When Cu on Si's site in alpha-quartz SiO2 (P3221) (charge -2, spin 1/2, about C2 symmetry, nucleus: Si with 4 O at 1.59 to 1.62 Å, 5.94 Å from the atom with the most spin, mean of 2 alike) is calculated with HSE06 (remark: the isotropic part lacks core polarization), the eigenvalue of A(²⁹Si) closest to zero is -0.45 MHz, the intermediate-magnitude principal value of the ²⁹Si hyperfine tensor is -0.47 MHz and the ²⁹Si HF tensor principal value Aii (largest in magnitude) is -0.79 MHz. We ran HSE06 on interstitial Nb in diamond cubic Si (Fd-3m) (charge +1, spin 1, about C3v symmetry, nucleus: Si with 4 Si at 2.33 to 2.44 Å and 1 Nb at 2.49 Å, 2.49 Å from the atom with the most spin, mean of 3 alike) (remark: sensitive to the k-mesh; the isotropic part lacks core polarization) and found that its eigenvalue of A(²⁹Si) closest to zero is 14.6 MHz, its intermediate-magnitude principal value of the ²⁹Si hyperfine tensor is 15.9 MHz and its ²⁹Si HF tensor principal value Aii (largest in magnitude) is 17.7 MHz. When a native carbon interstitial next to a native carbon interstitial in 4H-carborundum (4H polytype, charge +1, spin 1/2, about Cs symmetry, nucleus: Si with 5 C at 1.78 to 2.06 Å and 2 Si at 2.64 Å, 1.78 Å from the atom with the most spin) is calculated with HSE06 (remark: the isotropic part lacks core polarization), the eigenvalue of A(²⁹Si) closest to zero is -39.9 MHz, the intermediate-magnitude principal value of the ²⁹Si hyperfine tensor is -42.0 MHz and the ²⁹Si HF tensor principal value Aii (largest in magnitude) is -85.8 MHz.